| Crystal | Space group | Functional | Remark | Result |
|---|---|---|---|---|
| Er3CuAl3Ge2 | P-62m | PBEsol | - | density 7.84 g/cm³; energy above competing phases -42 meV/atom; states at Fermi level 0.40 per eV per atom |
| Ni3Al15Ge4 | Im-3m | r2SCAN | - | density 3.94 g/cm³; energy above competing phases 15 meV/atom; cohesive energy 4.00 eV/atom; states at Fermi level 0.22 per eV per atom |
| LiIr2O6 | P321 | r2SCAN | the magnetic order is undecided | magnetic moment 0.00 μB/atom |
| CaCr2O4 | Pnma | r2SCAN | - | shear modulus 114 GPa; Young's modulus 287 GPa |
| TaNb2C2 | R-3m | r2SCAN | - | elongation of the equilibrium shape 1; flatness of the equilibrium shape 1.031; mean surface energy of the equilibrium shape 2.17 J/m²; formation energy of a 5 nm particle -0.404 eV per atom; sphericity of the equilibrium shape 0.84 |
| TeSeO4 | Ima2 | HSE06 | - | calculated least direct gap 4.31 eV; calculated band gap with spin-orbit coupling 4.04 eV |
| Ag2HgSnSe3S(100) surface | P1 | r²SCAN+rVV10 | - | surface energy 0.44 J/m2 |
| Cu3AsSeS3 | Cm | HSE06 | - | volume 19.2 Å³/atom |